## detachment of one carbon atom from a C4* star to form CCC* and C* on Ru(0001), star-C4: three bare carbon atoms around a fourth
rev-vdW-DF2 results
remark: not checked against measurements
energy change of the surface reaction, each species adsorbed on its own: -0.64 eV

## Mo–Cl bond scission in MoCl* to give Mo* and Cl* on I-modified Mo(110) (6.2 I adatoms per nm²), cell cross-section 1.12 nm^2
optB88-vdW//rev-vdW-DF2 results
remark: this method puts whole depositions too far uphill
energy change of the surface reaction, each species adsorbed on its own: -0.30 eV

## α-cristobalite SiO2(101) with 4.9 single silanols per nm², reaction aniline → NHPh* + H* (by N-H scission, opening one of the surface's Si-O bonds), 1.63 nm² cell
ωB97M-V//r2SCAN+rVV10 results
remark: not checked against measurements
final-state energy with products adsorbed, relative to reactants at infinite separation: 0.71 eV